In experiments on ZrO2 (Fm-3m), the electronic permittivity is 4.8 (cubic) and the refractive index is 2.15 (cubic, single crystal, at 589 nm). In experiments on ZrO2 (baddeleyite, P21/c), the size of the birefringence is 0.07 (single crystal, at 589 nm). DFT-r2SCAN gives cubic zirconium(IV) oxide an electronic permittivity of 5.32, an ionic permittivity of 34.5, a refractive index of 2.31, a birefringence of 0.000, a reflectance below the gap of 0.156 and an electronic polarisability of 4.64 Å³ per formula unit. DFT-HSE06 gives lanthanum magnesium titanate (space group R-3) an electronic permittivity of 4.52, a refractive index of 2.13, a birefringence of 0.055, a reflectance below the gap of 0.130 and an electronic polarisability of 15.7 Å³ per formula unit. DFT-HSE06 gives PS3F (space group Pc) an electronic permittivity of 3.74, a refractive index of 1.93, a birefringence of 0.170, a reflectance below the gap of 0.101 and an electronic polarisability of 12.8 Å³ per formula unit. DFT-HSE06 gives Cu2MoO5 (space group C2/m) an electronic permittivity of 4.05, a refractive index of 2.01, a birefringence of 0.168, a reflectance below the gap of 0.113 and an electronic polarisability of 12.8 Å³ per formula unit.